At the LDA level, Be1 Mg1 O2 [No. 156] (ε_[1-100] = +1.5%, uniaxial) shows a volume of 9.2 Å^3/atom.

At the PBE level, Pt1 Si4 Ti3 [No. 11] shows a density of states within about 0.4 eV of the Fermi energy of 0.520 states/eV per atom.